Simulation summary

According to PBEsol, scheelite-type lanthanum arsenate has an ε(0) of 15.5. According to r2SCAN, Sn2GePb5 in Cmm2 (+3% biaxial strain in the (001) plane, other dimensions held) has a mean nearest-neighbor separation of 2.875 Å, a minimum first-shell coordination distance d_min of Ge of 2.778 Å and a largest Ge–ligand distance in the first coordination shell of 2.849 Å. At the PBEsol level, the calcium aluminum tantalum oxide Ca2AlTaO6 in R-3 shows a lattice parameter a of 5.399 Å, a lattice parameter c of 13.13 Å, a density of 5.771 g/cm3 and a mean nearest-neighbor separation of 1.997 Å. According to DD-RSH-CAM, Ga2Se3 in I41md (-1.2% biaxial strain in the (001) plane) has a theoretical band gap of 3.30 eV. In the lab, unstrained Ga2Se3 (β, Cc) shows a band gap of 2.04 eV (77 K, indirect, electroabsorption). At the r2SCAN level, Mg3HfZrTiN6 in C2 shows an E_f of -1.59 eV per atom. At the r2SCAN level, the nickel palladium platinum antimonide Ni2PdPt3Sb6 in R-3 shows an atomic volume of 19.6 Å3/atom. According to r2SCAN+rVV10, ZrTi3S7Se in P3m1 (at the lattice parameters of ZrSn3S7Se) has a theoretical lowest direct bandgap of 0.264 eV. According to BEEF-vdW, intermetallic Mg5Y in P4/mmm has a theoretical band gap of 0.00 eV.